{"formula": "SnSi11", "sg": "C2", "xc": "GGA-PBE", "remark": "doubtful", "effective mass of electrons [m_e]": 0.28}
{"formula": "HfGe2Si3N8", "sg": "Cm", "case": "[001] axis strained uniaxially by +2.4%", "xc": "HSE06@PBE", "calculated electronic band gap [eV]": 2.69}
{"formula": "Cd3SSeTe", "sg": "P3m1", "case": "(0001) plane strained biaxially by -1.5%", "xc": "r²SCAN", "lattice strain Δd/d0 of the (0001) planes [%]": 1.304}
{"formula": "Y2Se3", "sg": "R-3m", "xc": "PBE0@PBE", "calculated minimum vertical band gap [eV]": 3.744}
{"formula": "NiPtSi2", "sg": "Pmn2_1", "case": "[010] axis strained uniaxially by +1.5%", "xc": "GGA-PBE", "atomic volume [Å³ per atom]": 13.9}
{"formula": "ZrHfSe4", "sg": "Pmmn", "xc": "GGA-PBEsol", "volumetric mass density [g cm⁻³]": 7.020, "average nearest-neighbor distance ⟨dNN⟩ [angstrom]": 2.660, "cell parameter a [angstrom]": 4.572, "cell length b [angstrom]": 4.573, "c-axis lattice parameter [angstrom]": 13.25, "average nearest-neighbor distance at the 2-coordinate Se site [angstrom]": 2.661}
{"formula": "BaReO3", "sg": "P63mc", "case": "+1% biaxial strain in the (0001) plane", "xc": "GGA-PBE", "N(E) within ~0.2 eV of EF [states/eV per atom]": 0.481}
{"formula": "Ga3PAs2", "sg": "P3m1", "xc": "rSCAN", "effective mass of electrons [m_e]": 0.08}